FePdSb (space group P4/nmm) (spins 90° spiral) was studied in PBEsol, where its mean NN distance equals 2.694 Å. Within r2SCAN, In3Al2Sb2As3 (space group Imm2) ((010) in-plane biaxial strain of +3%, no out-of-plane cell relaxation) is found to have a mean NN distance of 2.674 Å, a shortest bond length from As to its first coordination sphere of 2.565 Å and a maximum first-shell bond length around arsenic of 2.711 Å.